## Fe6Co5Ni (#65)
LDA results
calculated band gap: 0.00 eV

## MgZn5O6 (#164), -3% uniaxial deformation along [11-20], cell otherwise fixed
PBEsol0 results
calculated band gap: 3.56 eV

## ThSbSe (#129)
r2SCAN results
calculated band gap: 0.00 eV

## ZrS2 (#29), uniaxial strain ε = -1.5% along [100]
GFN1-xTB (tight binding) results
calculated band gap: 0.60 eV
observed: unstrained ZrS2 (C6, P-3m1): band gap 1.68 eV (indirect)

## ZnSnBi2 (#160), +3% shear deformation between [11-20] and [0001]
PBE results
calculated band gap: 0.00 eV

## argutite (GeO2), uniaxial strain ε = -0.8% along [100]
HSE06@PBE results
calculated band gap: 3.44 eV
observed: unstrained GeO2 (rutile, P42/mnm): band gap 4.68 eV

## In2GaPAs2 (#8)
HSE06 results
calculated band gap: 1.00 eV

## PbHgSTe (P4/mmm)
RPBE results
calculated band gap: 0.00 eV